crystal; space group; system; functional; remark; result
GaAs; F-43m; P on As's site at the Ga core of the 90° Shockley partial, Burgers vector 1/6⟨112⟩, line along ⟨110⟩, glide plane (111), core structure: glide set, with the double-period reconstruction, one defect per 16.0 Å of line; DFT (r2SCAN); this method missed its lab check in Si; "binding energy to the dislocation (positive if they attract, Fermi level 0.21 eV above the valence band) 0.14 eV; binding energy to the dislocation (positive if they attract, Fermi level 0.82 eV above the valence band) 0.10 eV"
rutile TiO2 with 4 Sb for Ti and 1 Ti vacancy in 16 formula units; -; lowest arrangement found, stress-free, space group C2/m, the ideal rutile cell's axes a ≤ b, single domain at 0 K and fixed strain; r²SCAN+rVV10 with PBEsol's Born charges and ε∞; "this method missed its lab check; the rutile cell can't hold a distortion that may lower it; undoped rutile TiO2 comes out much too soft"; "permittivity between fields of ±1 MV/cm (along b) 80.1; polarization induced by 1 MV/cm (along b) 7.00 μC/cm²; energy density stored at 1 MV/cm (along b) 3.19 J/cm³"
Ge; P6_3/mmc; interstitial Li at the I3 (T2) stacking fault on (0001), charge state +1; r²SCAN (VASP); not checked against measurements; segregation energy (on the lowest site in or beside the fault, negative if bound) 0.025 eV
gas-phase protolysis Ru(acac)2(CO)2 + HCOOH → Ru(HCOO)(acac)(CO)2 + Hacac; -; Hacac: acetylacetone (enol), acac: acetylacetonate; PBE0-D3(BJ) on a saddle from the learned potential OrbMol-v2; "not checked against measurements; DFT didn't confirm this saddle"; transition-state electronic energy relative to the separated reactants (singlet path) 26.4 kJ/mol
NbSi2; P6_222; free-standing 0.87 nm diameter [0001] nanowire, 27-atom Nb9Si18 repeat unit, axial transport at 300 K; PBEsol on rescaled r²SCAN geometries; "not checked against measurements; partly reconstructed from the ideal cut; functionals differ widely on its moments; very sensitive to the Fermi level"; "ballistic conductance (Fermi level shifted by -0.2 eV) 1.48 G₀; ballistic conductance (Fermi level shifted by -0.1 eV) 0.713 G₀; ballistic conductance (Fermi level shifted by +0.1 eV) 1.70 G₀; ballistic conductance (Fermi level shifted by +0.2 eV) 2.23 G₀"
Cl atom transfer from adsorbed Al(CH3)Cl to the Al-terminated NiAl(100) surface, leaving Al(CH3)*; -; -; harmonic transition-state theory on rev-vdW-DF2; this method missed its lab check on barriers; "log10 of the forward rate constant in s⁻¹ (200 °C) 11.9; log10 of the forward rate constant in s⁻¹ (300 °C) 12.1; log10 of the forward rate constant in s⁻¹ (400 °C) 12.3; log10 of the backward rate constant in s⁻¹ (300 °C, per site at unit coverages) 7.0"
m-HfO2; -; La-Li pair (La_{Hf}–Li_{i}), charge 0, atom: Li with 4 O at 1.82 to 1.99 Å and 4 Hf at 2.50 to 2.82 Å, part of the defect; r²SCAN ΔSCF; such values missed their lab check, which had only other elements; "core-level Li 1s binding-energy shift (relative to Li on Hf's site at charge -3) 0.82 eV; initial-state part of the Li 1s shift (relative to Li on Hf's site at charge -3) 1.54 eV; final-state (screening) part of the Li 1s shift (relative to Li on Hf's site at charge -3) -0.72 eV"
Ni3Al; Pm-3m; P trapped at a vacancy of Al, P at a site neighboring 12 Ni; DFT (r2SCAN); run without spin, though r2SCAN would give the crystal moments; "shortest P-Ni distance 2.45 Å; distance of P from the nearest ideal Al site (a vacated one) 0.00 Å"
h-BN; -; N-on-B antisite defect (N_{B}), M_tot = 0 μ_B at q = 0, M_tot = 1 μ_B at q = -1; HISS; "a lower electronic state was found; the same atoms are lower as another defect; from an extrapolated curve; such values missed their lab check"; relaxation energy (charge -1, from the geometry of charge 0) 2.81 eV
amorphous indium zinc oxide with an atomic In:Zn ratio of 1:3; -; "O atom (bonded to 2 In and 2 Zn; to 1 In and 2 Zn without the defect; 3.68 Å from the defect) at an O vacancy (charge +2; the missing O was bonded to 4 Zn; nearest metals Zn at 1.5 Å, Zn at 1.9 Å, Zn at 2.8 Å, Zn at 2.9 Å and Zn at 3.0 Å)"; LAK on r²SCAN geometries; "such values missed their lab check; a learned potential made the glass; includes a lasting rearrangement of the glass"; quadrupole coupling C_Q of ¹⁷O -1.23 MHz
Si2N2O; -; recoiling O atom, sinoite structure with c < b < a, coordination 2 Si, 200-atom supercell at 0 K, recoil ≈3° away from [010], 74° from the nearest bond vector, path missing the Si atom 0.4 Å ahead by 1.6 Å; r²SCAN molecular dynamics; not checked against measurements; "energy stored in the relaxed damage (after a recoil of 18.8 eV) 8.54 eV; energy stored in the relaxed damage (after a recoil of 20.6 eV) 7.33 eV"
clean Rh(111) surface; -; "band of the skeletal bend at B bonded to two F and two Rh (mixed with the antisymmetric Rh-B stretch of B bonded to two F and two Rh; the lower in wavenumber of 2 such; one mode per cell) at the reacting site before the step F* + BF2* → BF3 (earlier: BF3 dissociates at its bond to F), slab model with a cell area of 1.0 nm²"; rev-vdW-DF2; not checked against measurements; infrared intensity (per cell, field normal to the surface) 1.0 km/mol